[PBEsol on HSE06 geometries] AlN, Zr-C pair (Zr_Al–C_N), charge +1, spin 1/2, about C3v symmetry, nucleus: N with 4 Al at 1.89 to 1.90 Å, 2.94 Å from the atom with the most spin, mean of 3 alike (remark: the sign means little, as η is near 1): ¹⁴N NQCC = 0.30 MHz
[r²SCAN on HSE06 geometries] GaN, Ru dopant on a Ga site, charge +2, spin 1/2, about Cs symmetry, nucleus: N with 1 Ru at 1.93 Å and 3 Ga at 2.02 to 2.03 Å, 1.93 Å from the atom with the most spin: ¹⁴N NQCC = 1.55 MHz, net unpaired spin inside the atomic Voronoi polyhedron = 0.062 electrons